Calculated properties

Zr4Co7Ge6 in Im-3m | HSE06 | density of states within about 0.4 eV of the Fermi level: 0.447 states/eV per atom
Mn₆Co₅Pt in Immm, no. 71, neutral V_Co (site 2 of 3), 24-atom cell | HSE06 | density of states within about 0.4 eV of the Fermi level: 0.400 states/eV per atom | spin polarisation near the Fermi level: -40.88 % | net spin moment of the cell: 59.62 μB | largest spin moment on one atom: 3.837 μB
La3CuAl3Si2 in P31m | r²SCAN | density of states within about 0.4 eV of the Fermi level: 0.439 states/eV per atom
Cu3SbSe4 in Pmn21 | LDA | density of states within about 0.4 eV of the Fermi level: 0.386 states/eV per atom
4Hc-tantalum(IV) selenide, Ag_Ta (site 1 of 2), 1 in 12 | HSE06+D3(BJ) | density of states within about 0.4 eV of the Fermi level: 0.529 states/eV per atom
TiCo6Si6 in P6/mmm | HSE06 | density of states within about 0.4 eV of the Fermi level: 0.240 states/eV per atom | spin polarisation near the Fermi level: -1.83 % | largest spin moment on one atom: 0.709 μB
SrRu₂Ge₂ in I4/mmm, no. 139 | r2SCAN+rVV10 | density of states within about 0.4 eV of the Fermi level: 0.455 states/eV per atom
Zr₂Cu₂Ga₃ in P2₁/m, no. 11 | TM | density of states within about 0.4 eV of the Fermi level: 0.373 states/eV per atom
Y2Pd3AgAl4 in P-4m2 | r²SCAN | density of states within about 0.4 eV of the Fermi level: 0.567 states/eV per atom
AuCu₆Sn₅ in P6̄m2, no. 187 | r²SCAN | density of states within about 0.4 eV of the Fermi level: 0.349 states/eV per atom
WPt₆Zn in P4/mmm, no. 123, neutral Heᵢ, 32-atom cell | HSE06 | density of states within about 0.4 eV of the Fermi level: 0.352 states/eV per atom
WPd₁₂ in Im3̄, no. 204, Au_Pd, 1 in 24 | SOGGA | density of states within about 0.4 eV of the Fermi level: 1.092 states/eV per atom
V₅Ga₃ in Fmmm, no. 69, neutral Vac_Ga (10-fold site), 32-atom cell | HISS | density of states within about 0.4 eV of the Fermi level: 0.397 states/eV per atom
Hf₂MoTi₂S₅Se₅ in Cm, no. 8 | rVV10 | density of states within about 0.4 eV of the Fermi level: 0.368 states/eV per atom | spin polarisation near the Fermi level: 18.74 % | largest spin moment on one atom: 1.104 μB
1T-vanadium(IV) selenide, Pb_V, 11.1% Pb | optPBE-vdW | density of states within about 0.4 eV of the Fermi level: 0.726 states/eV per atom | net spin moment of the cell: 0.001 μB | largest spin moment on one atom: 0.003 μB
Y₃FeAl₃Sn₂ in P6̄2m, no. 189, neutral Fe_Sn, 27-atom cell | SOGGA | density of states within about 0.4 eV of the Fermi level: 0.817 states/eV per atom | spin polarisation near the Fermi level: -45.54 %